Simulation summary

Formula; Space group; Case; Method; Remark; Result
orthorhombic Ni2 Si1; Pnma; off-center F_Ni, Ni (4c), 1NN: Si, 2.29 Å; r2SCAN; not checked against measurements; "formation energy relative to the most stable F site in the extreme Ni-rich limit, where a native defect has zero formation energy 0.84 eV; formation energy relative to the most stable F site in the extreme Si-rich limit, where a native defect has zero formation energy 0.00 eV; E_f − E_f,min for F sites at mid-range chemical potentials 0.00 eV"
gas-phase dissociation Ru(CO)2(PMe3) → Ru(CO)2 + PMe3; -; -; PBE0-D3(BJ)//ωB97X-D3(BJ); not checked against measurements; D_0 1.98 eV
gaseous WF4(OH)⁻; -; triplet, anion of: tetrafluoro(hydroxo)tungsten; ωB97X-D3(BJ); a ground state's spin is unsure; largest fluorine–tungsten–oxygen bond angle 118 degrees
free-standing (110) slab of tetragonal (P42/nmc) Hf0.5Zr0.5O2 with 6 cation layers; -; hkl for a 3.6 × 3.6 × 5.2 Å cell, Hf/Zr planes alternating, 1 × (O → 2 Cl) per face per 26 Å²; r2SCAN on r2SCAN+rVV10 geometries; not checked against measurements; bulk energy of the parent phase with respect to monoclinic P21/c bulk 114.1 meV per cation
cubic Cu; Fm-3m; Ag_Cu-O_i pair, 108-site supercell, pair separation 3.01 Å, 3 common host neighbors, O coordinated by 6 Cu; r2SCAN; -; minimum O-Cu distance 1.97 Å
interstitial H in a-InGaZnO4 cooled at a rate of 270 K ps⁻¹; -; sample-averaged value; HISS; "a learned potential made the glass; not checked against measurements"; Ec − E(+1/-1) between the ground-state sites of the two charge states (q = -1: hydride only) -0.51 eV
beta-Si3N4; P63/m; Pt on Si's site, in its lowest form at each charge; HSE06; "the supercell may bias an open shell's anisotropy; not checked against measurements"; "lowest diagonal component of the elastic dipole tensor in its principal axes, for charge state -1 and a Fermi level at the valence band edge (positive if it swells the crystal) -0.7 eV; median eigenvalue of Pij for q = -1 and EF = Ev (positive = lattice expansion) 13.3 eV; largest principal value of the elastic dipole tensor in charge state -1 with the Fermi level at the VBM (positive for lattice expansion) 24.5 eV"
amorphous In-Zn oxide (In:Zn = 1:1); -; "O atom (bonded to 3 In and 1 Zn; 3.94 Å from the defect) at an O vacancy (charge +2; the missing O was bonded to 1 In and 3 Zn; nearest metals Zn at 1.9 Å, In at 2.1 Å, Zn at 2.2 Å, Zn at 3.1 Å and Zn at 3.2 Å)"; r2SCAN; "such values missed their lab check; a learned potential made the glass"; "¹⁷O C_Q -2.55 MHz; quadrupolar asymmetry parameter ηQ 0.28"
Al2SiO5 in the amorphous state; -; reaction Al-O + H2O → Al-OH + H-O of one molecule with one Al-O bond, one 1.7 Å bond screened for low saddle-point and product energies, nearest neighbours 4 O for the attacked Al and 2 Al for the leaving O, whose bond angle is 126°; PBE0-D3(BJ) on r2SCAN+rVV10 geometries; "not checked against measurements; a learned potential made the glass; other bonds change too; the search is unsure in glasses with a metal"; reactant complex energy with respect to the isolated molecule and the empty glass -1.10 eV
gas-phase reaction CuCl(OH2) → CuCl + H2O; -; -; ωB97M(2)//PBE0-D3(BJ); this method missed its lab check; BDE at 298 K 129.3 kJ mol⁻¹
amorphous indium gallium oxide with an atomic In:Ga ratio of 3:1; -; O atom (bonded to 1 In and 2 Ga at 1.84 to 2.22 Å), defect-free quenched configuration #4; r2SCAN with semicore states; "such values missed their lab check; a learned potential made the glass"; ¹⁷O C_Q 5.43 MHz
the Σ11 (441)/(-2-25)[1-10] asymmetric tilt grain boundary in CsCl-type RhAl; -; -; PBEsol; not checked against measurements; grain-boundary energy, γGB 1.564 J/m²
SrTiO3 in the perovskite structure with 1 La and 1 Al substituting for Sr and Ti, respectively, per 4 f.u.; -; lowest arrangement found, (001) film clamped to the lattice of SrRuO3, space group P1, pseudocubic axes a ≤ b, single domain at 0 K and fixed strain; r2SCAN+rVV10 with PBEsol's Born charges and ε∞; "this method missed its lab check; for one orientation of the dopants; the cell is polar, so this may be a frozen ferroelectric's response; omits the quantum motion that keeps real SrTiO3 non-polar"; "out-of-plane εr between E = −1 and +1 MV/cm 56.3; polarisation response to a 1 MV/cm field normal to the film, in the less polarisable sense 4.87 μC/cm2; energy density ∫E dP on charging to 1 MV/cm in the stiffer of the two out-of-plane directions 2.41 J/cm³"
gaseous In(AsH3)⁻; -; triplet, anion of: (arsine)indium; r2SCAN-D4//ωB97X-D3(BJ); the singlet is spin-contaminated, so the true gap is probably about twice this; singlet–triplet electronic energy gap (ES − ET) 0.12 eV
O2⁻ + SiH3⁺ ion-pair channel of gas-phase SiH3OO under electron impact; -; parent molecule: silylperoxyl radical; B2GP-PLYP-D3(BJ)//ωB97X-D3(BJ); not checked against measurements; minimum energy thermochemically required for the reaction at 0 K 9.66 eV
cubic In3 Mg1; Pm-3m; geometry optimized at the r²SCAN level; r2SCAN + spin-orbit coupling + Boltzmann transport with a constant mean free path; "the same calculation in r2SCAN missed its lab check; the mean Hall coefficient's sign depends on the scattering that is assumed"; ordinary RH at 295 K (low-field limit, negative if electron-like) 0.156 ×10⁻¹⁰ m³/C
gas-phase reaction YCl2(OtBu) → YCl2 + OtBu; -; -; a collision-limit estimate on CCSD(T)//PBE0-D3(BJ); not checked against measurements; "log10 of the upper limit to the high-pressure-limit rate constant (s⁻¹) at 200 °C -37.9; log10 of the upper limit to the high-pressure-limit rate constant (s⁻¹) at 300 °C -28.0; log10 of the upper limit to the high-pressure-limit rate constant (s⁻¹) at 400 °C -21.1"
gaseous Mo(CO)4(SMe2)⁻; -; doublet, anion of: tetracarbonyl(dimethyl sulfide)molybdenum; ωB97X-D3(BJ); -; largest carbon–molybdenum–sulfur bond angle 176 degrees
cubic W; Im-3m; He_i defect, in the lowest-lying minimum on its diffusion path; RPBE; the same calculation in PBEsol missed its lab check; "minimum principal component of the elastic dipole tensor (positive = expansive) 10.7 eV; intermediate eigenvalue of the elastic dipole tensor (positive for lattice expansion) 11.0 eV; P1 (elastic dipole principal values ordered P1 ≥ P2 ≥ P3, positive for dilatation of the crystal) 11.0 eV"
zinc-blende Ge0.5Si0.5; -; Zr_Si defect, ordered host, charge-neutral defect with zirconium relaxed off-center, defect density 1E20/cm³; r2SCAN + T-matrix and Boltzmann transport; "this method missed its lab check; the real, disordered material conducts heat much less well"; "average phonon-defect scattering rate at 0.5 THz due to force-constant changes only 0.047 ns⁻¹; average phonon-defect scattering rate at 1 THz due to force-constant changes only 0.86 ns⁻¹; average phonon-defect scattering rate at 1.5 THz due to force-constant changes only 6.1 ns⁻¹; average phonon-defect scattering rate at 2 THz due to force-constant changes only 46 ns⁻¹; average phonon-defect scattering rate at 3 THz due to force-constant changes only 120 ns⁻¹; average phonon-defect scattering rate at 4 THz due to force-constant changes only 88 ns⁻¹"
dissociative (e,2e) reaction of gas-phase IrOBr3 leading to neutral IrOBr2 and the Br⁺ ion; -; -; PBE0-D3(BJ)//ωB97X-D3(BJ); not checked against measurements; minimum energy thermochemically required for the reaction at 0 K 13.54 eV
a-InGaZnO (In:Ga:Zn = 3:1:2); -; O atom (bonded to 3 In and 1 Zn at 1.96 to 2.18 Å), defect-free quenched configuration #1; r2SCAN; "such values missed their lab check; a learned potential made the glass"; "¹⁷O C_Q 3.25 MHz; quadrupolar asymmetry parameter ηQ 0.11"
the gas-phase reaction GaCl2(NEtMe) → GaHCl2 + MeN=CHMe; -; -; PBE0-D3(BJ); -; "absolute wavenumber of the transition state's imaginary normal mode 735 cm⁻¹; internuclear distance of the partially broken C-H bond in the activated complex 1.647 Å; internuclear distance of the partially broken Ga-N bond in the activated complex 1.970 Å; forming Ga-H bond length in the transition state 1.700 Å"
Ruddlesden-Popper phase Ca3Ti2O7; -; (001) film at 0% biaxial strain, space group Cmc21, the ideal Ruddlesden-Popper cell's axes a ≤ b, single domain at 0 K and fixed strain; LDA; "the same calculation in r2SCAN+rVV10 missed its lab check; the cell is polar, so this may be a frozen ferroelectric's response"; "directionally averaged static relative permittivity εr 61.3; zero-frequency dielectric constant for E ⊥ film plane 24.7; static dielectric constant along a 79.6; total (electronic + ionic) dielectric constant along b 79.6; static dielectric tensor component εcc 24.7"
aqueous cleavage of the Si-N bond of Si(OSi(OH)3)(OH)2-NHSiH3 (a cluster model of nitride with silica on it) by OH⁻; -; 3 extra explicit H2O, [etchant] = 1 M, associative pathway; r2SCAN-D4/SMD//B3LYP-D4; "this method missed its lab check; ωB97M-V's Si-N barriers are far below those from measured etch rates"; "activation free energy at 25 °C (largest rise from the reactants or any earlier minimum) 51.9 kJ mol⁻¹; log10 k (Eyring, per bond, k in s⁻¹, 25 °C, 1 M etchant) 3.7"
a-InGaZnO (In:Ga:Zn = 1:3:2); -; "O atom (bonded to 2 Ga and 1 Zn; 3.72 Å from the defect) at interstitial H (charge -1; as a hydroxyl; nearest metals Ga at 2.4 Å, Zn at 2.6 Å, In at 3.0 Å, Ga at 3.1 Å and Zn at 3.3 Å)"; r2SCAN; "such values missed their lab check; a learned potential made the glass; metals trap two of the electrons, and in HSE06 such forms are almost never as stable as charge +1; includes a lasting rearrangement of the glass"; "¹⁷O C_Q 4.13 MHz; quadrupolar asymmetry parameter ηQ 0.39"
free-standing 2H-MoTe2 monolayer with Sn at the Mo site; -; -; r2SCAN+rVV10; "a lower bound, as the guest's own compounds aren't counted; not checked against measurements"; "formation enthalpy of the neutral defect, ΔHf(q = 0), Mo-rich, Sn chemical potential set by α-Sn 3.09 eV; formation enthalpy of the neutral defect, ΔHf(q = 0), Te-rich, Sn chemical potential set by α-Sn 2.43 eV"
OH-terminated amorphous SiO2 (4.1 OH/nm²); -; reaction O-H* + SiMe3Cl → O-SiMe2Cl* + CH4 (first ligand exchange), 1.45 nm² simulation cell; r2SCAN+rVV10; one patch of a glass that a learned potential made; "ΔE_ZPE of the intrinsic activation barrier (adsorbed state → TS) -0.07 eV; ΔE_ZPE of the TS with respect to the separated reactants -0.05 eV; ΔE_ZPE of adsorption, prior to reaction 0.02 eV; difference in zero-point energy between the separated products and the separated reactants (products minus reactants) -0.01 eV"
orthorhombic Ir1 Si1; Pnma; iridium-on-silicon-site plus silicon monovacancy pair; RPBE; "the same calculation in r2SCAN missed its lab check on diffusion in compounds; the perfect crystal would probably distort at 0 K; the crystal distorts easily, so it may depend on the cell; may not be converged with the cell's size"; E_f,eff (300 °C, stoichiometric composition) 2.97 eV
Si–O bond cleavage in SiF3-OSiH3 (a cluster model of SiO2) by HF2⁻ in aqueous solution; -; 3 extra explicit H2O, [etchant] = 1 M, associative pathway; LC-ωPBE-D3(BJ)/SMD//B3LYP-D4; "this method missed its lab check; in ωB97M-V/SMD it lies below a neighboring minimum, so is no barrier from that side"; "free energy of TS1 (Si–F formation with H transfer) relative to the isolated reactants at 25 °C 24.8 kJ mol⁻¹; Gibbs energy ΔG of transition state 3 (hydrogen transfer step) with respect to infinitely separated reactants at 25 °C -33.4 kJ mol⁻¹"
Pb(OH)⁻ formation through loss of neutral OH in DEA to gaseous Pb(OH)2; -; -; PBE0-D3(BJ)//ωB97X-D3(BJ); not checked against measurements; minimum energy thermochemically required for the reaction at 0 K 2.48 eV
amorphous gallium zinc oxide with an atomic Ga:Zn ratio of 5:1; -; O atom (bonded to 3 Ga at 1.85 to 1.90 Å), defect-free quenched configuration #1; HSE06 on r2SCAN geometries; "such values missed their lab check; a learned potential made the glass"; ¹⁷O C_Q 6.53 MHz